Simulation summary

Sr4Al6CrO16 [I-4m2], electrons | r2SCAN with spin–orbit coupling (remark: The electrons are so heavy that they may hop rather than move in bands, which the calculation assumes) | Seebeck coefficient at 600 K (doping 1e+18 per cm³) -727 μV/K | Seebeck coefficient at 600 K (doping 1e+19 per cm³) -528 μV/K | Seebeck coefficient at 600 K (doping 1e+20 per cm³) -329 μV/K | Seebeck coefficient at 600 K (doping 1e+21 per cm³) -121 μV/K
rhombohedral CaUO$_{4}$, electrons as charge carriers | HSE06 with spin–orbit coupling (remark: The electrons are so heavy that they may hop rather than move in bands, which the calculation assumes) | Seebeck coefficient at 600 K (doping 1e+18 per cm³) -858 μV/K | Seebeck coefficient at 600 K (doping 1e+19 per cm³) -660 μV/K | Seebeck coefficient at 600 K (doping 1e+20 per cm³) -461 μV/K | Seebeck coefficient at 600 K (doping 1e+21 per cm³) -262 μV/K